When an ordered monolayer of the carboxylic acid C7H6O2 (R-COOH → RCOO* + H*, R = phenyl, H* on a surface anion) on clean rutile TiO₂ (110) surface (areal density 2.61 nm⁻², 1-molecule supercell) is calculated with BEEF-vdW on rev-vdW-DF2 geometries (remark: not checked against measurements; sensitive to the slab's thickness), the ΔE_rxn per molecule (vs uncoated surface + gas, negative if favourable) is -1.45 eV. We ran BEEF-vdW on rev-vdW-DF2 geometries on an ordered monolayer of the phosphonic acid C11H26NO3P (R-PO(OH)2 → RPO3H* + H*, R = 11-aminoundecyl, H* on a surface anion) on clean rutile SnO₂ (110) surface (areal density 3.11 nm⁻², 2-molecule supercell) (remark: not checked against measurements; sensitive to the slab's thickness; a proton has passed between the heads, so the equation gives their average form) and found that its ΔE_rxn per molecule (vs uncoated surface + gas, negative if favourable) is -3.46 eV.